We ran harmonic transition-state theory on r²SCAN+rVV10//rev-vdW-DF2 on the dissociation of adsorbed HCOOH into CHOH* and O* on Ru(0001) carrying 0.6 p-cymene per nm² (1.59 nm² cell, cymene: p-cymene) (remark: the same calculation in rev-vdW-DF2 missed its lab check on clean surfaces' barriers; an adsorbed state may be short-lived) and found that its lg(k_rev/s⁻¹) at 300 °C, site-normalised, unit coverages is 2.6.
When the loss of one H atom from adsorbed CNH to the Ni/Si-terminated NiSi(111) surface, leaving CN* and H* is calculated with harmonic transition-state theory on RPBE//rev-vdW-DF2, the lg(k_rev/s⁻¹) at 300 °C, site-normalised, unit coverages is 1.8.